First-principles data

Crystal  Space group  System  Theory  Remark  Result
H loss from cyclo[C(CH2CH3)(O)CHCHCHCH]* to the surface, giving cyclo[C(CH2CH3)(O)CHCCHCH]* + H*, on Rh(211)  -  -  rev-vdW-DF2  -  r(C···H) of the scissile bond in the transition structure 1.60 Å; ν‡ (magnitude of the imaginary frequency, fixed slab) 743 cm^-1; Q_ads^TS (Bader, net) -0.74 e; ZPE(TS) − ZPE(reactant state) -0.18 eV
clean Cu(111)  -  reaction Hf(NO3)4 → HfN4O12* (with its ring open) at a full inhibitor layer of acetylacetone (enol) (bound by Hacac → C5H7O2* + ½ H2; 2.7 per nm²), 1.48 nm² cell, gas at 10 Pa  transition-state theory on optB88-vdW//r2SCAN+rVV10  not checked against measurements; the inhibitors move aside, over an unknown barrier; with estimated vibrations  log10 of the net rate per site in s⁻¹ at 150 °C, for this reaction in the absence of competing ones 4.1; log10 of the net rate per site in s⁻¹ at 250 °C, for this reaction in the absence of competing ones 4.0; log10 of the net rate per site in s⁻¹ at 350 °C, for this reaction in the absence of competing ones 4.0
gas-phase InH2Cl fragmenting into InHCl and atomic hydrogen  -  -  ωB97M-V//ωB97X-D3(BJ)  not checked against measurements  bond strength (BDE, 0 K) 2.96 eV
gas-phase reaction GeCl3(NiPr2) → GeHCl3 + iPrN=CMe2  -  -  CCSD(T)//PBE0-D3(BJ)  not checked against measurements  one-step activation enthalpy at 298 K 268.9 kJ/mol
rutile TiO2 with 1 Sc for Ti and 1 Ta for Ti in 8 formula units  -  lowest arrangement found, stress-free, space group Cm, the ideal rutile cell's axes a ≤ b  r2SCAN+rVV10  not checked against measurements; functionals give different space groups  a 4.633 Å; cell parameter along the b axis 4.633 Å; cell length c 2.998 Å; cell volume divided by the number of formula units 32.17 Å^3; largest absolute difference between a cell angle and 90° 0.7 deg
the gas-phase reaction Ta(NtBu)(NEt2)3 + SiH4 → Ta(NtBu)H(NEt2)2 + SiH3(NEt2)  -  -  ωB97M(2)//PBE0-D3(BJ)  not checked against measurements  ΔH_rxn at 298 K 54.6 kJ/mol
Ru-site V in amorphous Ru50Ta50  -  mean over sites  DFT (r2SCAN)  a learned potential made the glass  electrons lost by V according to Bader charge analysis 0.78 e; Bader volume of V 10.6 Å^3; magnetic moment of V 0.3 Bohr magnetons; nearest-neighbor distance of V 2.38 Å
CuSe2  No. 58  r2SCAN structure, axes c < a < b  PBEsol + Boltzmann transport with a constant mean free path  the same calculation in r2SCAN missed its lab check  apparent Hall density at T = 295 K based on the magnitude of the average RH 3.01 ×10²² cm⁻³; μH/λ at 295 K (mean free path λ in nm) 1.54 cm²/Vs